- Ruddlesden-Popper dibarium stannate in I4/mmm, rubidium replacing barium (RbBa), 1 out of 10: r2SCAN+D3(BJ)-ATM net spin moment of the cell 1 μB, largest spin moment on one atom 0.118 μB
- VBr₂I in Cmcm, sulfur replacing bromine (S_Br), 1 out of 16: r2SCAN+D3(BJ) net spin moment of the cell 15 μB, largest spin moment on one atom 1.942 μB
- kesterite copper zinc tin selenide in I4̄, tungsten replacing copper (WCu) (site 1 of 2), 1 out of 8: r2SCAN meta-GGA (remark: doubtful) net spin moment of the cell 0.004 μB, largest spin moment on one atom 0.000 μB
- Mg₂HgZnTe₄ in P4̄m2, gallium replacing zinc (GaZn), 1 out of 4: MS-PBEl (remark: doubtful: the moment doesn't fit the electron count, so bands are partly filled on this k-mesh) net spin moment of the cell 0.500 μB, largest spin moment on one atom 0.124 μB